{"formula": "Au2GeBi2", "sg": "P-1", "xc": "PBEsol+D3(BJ)", "density of states within about 0.2 eV of the Fermi level [states/eV per atom]": 0.413}
{"formula": "TaPd6Al", "sg": "P4/mmm", "case": "neutral O interstitial defect (O_i), 32-atom supercell, elemental reference states", "xc": "hybrid DFT (HSE06)", "remark": "doubtful: it includes the strain energy of another functional's geometry", "defect formation energy [eV]": 0.10}
{"formula": "LaIrRhAs2", "sg": "Cmme", "case": "Si incorporated on the As sublattice (Si_As) (4-fold site), sublattice concentration 1/12", "xc": "DFT (r2SCAN)", "substitution energy [eV]": -0.43}
{"formula": "Sr4MgZnAs4", "sg": "Cm", "xc": "hybrid DFT (HSE06)", "volume [Å³ per atom]": 28.1}
{"formula": "CsScS2", "sg": "P63/mmc", "case": "(11-20) surface, 9.6 Å film", "xc": "HISS", "computed band gap [eV]": 3.25}
{"formula": "Ti3VC2P2", "sg": "P3m1", "case": "(11-20) surface, 7.8 Å film", "xc": "DFT (r2SCAN)", "surface energy [J/m²]": 2.42}
{"formula": "Sc4AsTe3", "sg": "I4/mmm", "case": "(100) surface, 11.4 Å film", "xc": "hybrid DFT (HSE06)", "computed band gap [eV]": 0.00}
{"formula": "Zn3Al3AsP2S3", "sg": "Cm", "xc": "hybrid DFT (HSE06)", "computed band gap [eV]": 2.83}
{"formula": "Sc6InN7", "sg": "I4/mmm", "case": "C incorporated on the N sublattice (C_N) (site 3 of 4), 14.3% C doping", "xc": "DFT (LDA)", "computed gap between filled and empty levels [eV]": 0.000}
{"formula": "HfPtPd2", "sg": "Cmcm", "case": "(0 0 1) surface plane, film 4.6 angstroms in thickness", "xc": "DFT (LDA)", "work function [eV]": 5.16}
{"formula": "Zr2Ta6Rh", "sg": "Immm", "xc": "DFT (PBEsol)", "density of states within about 0.4 eV of the Fermi level [states/eV per atom]": 1.068, "energy of mixing from Zr8Rh and Ta8Rh in the I4/mmm structure [meV/atom]": 96.67}
{"formula": "Pt5SSe9", "sg": "P3m1", "case": "neutral Se vacancy (site 2 of 9), 60-atom cell", "xc": "DFT (r2SCAN)", "density of states within about 0.4 eV of the Fermi level [states/eV per atom]": 0.220}